Compound  System  Method  Remark  Energy change on moving the solute from its most stable bulk Cu site to the most stable segregation site (negative if bound) [eV]
grain-boundary N in fcc Cu (Σ13 symmetric tilt, plane (431), axis [-111])  1.02 solutes per nm² of boundary  r²SCAN  this method missed its lab check  -0.76